We ran PET-OMat-S (machine-learned potential) on CoNiSi<sub>2</sub> (cobalt nickel silicide) (Pmc2<sub>1</sub>, orthorhombic) (+1% biaxial strain in the (001) plane) and found that its volume is 12.0 Å³/atom.

We ran r2SCAN on BaSrZr<sub>2</sub>O<sub>6</sub> (barium strontium zirconium oxide) (Imm2, orthorhombic) and found that its longest distance from O to its first shell of neighbours is 2.111 Å.